Simulation summary

the surface reaction CHOH_ads → COH_ads + H_ads on CoSi(100), Co/Si termination was studied in optB88-vdW//rev-vdW-DF2 (remark: not checked against measurements), where its reaction energy (each species adsorbed separately) equals 0.52 eV.

Within r²SCAN+rVV10, the reaction Mo(cht)(CO)3 → Mo(cht)(CO)2* + CO* (Mo(cht)(CO)3 = tricarbonyl(cycloheptatriene)molybdenum) at a full inhibitor layer of trimethoxy(propyl)silane (bound by Si(nPr)(OMe)3 → SiC5H13O2* + CH2O* + ½ H2; 2.0 per nm²) on bare W(110) (1.48 nm² cell) (remark: not checked against measurements; the inhibitors move aside, over an unknown barrier) is found to have a reaction energy (from the separated reactants to the adsorbed products) of -0.99 eV.